Computed values

Calculations on CsPo [F-43m] with r²SCAN+SOC (remark: doubtful: it includes the strain energy of another functional's geometry) yield a relative total energy (Pbam phase taken as zero) of 505.3 meV atom⁻¹.